Simulation summary

| compound | symmetry | theory | mass per unit volume [g/cm³] | energy above the convex hull of competing phases [meV atom⁻¹] | cohesion energy [eV/atom] | N(E_F) [per eV per atom] |
|---|---|---|---|---|---|---|
| trigonal ZnHfRuO₆ (zinc hafnium ruthenium oxide) | P321 | r²SCAN+rVV10 | 7.32 | 96 | 5.57 | 0.35 |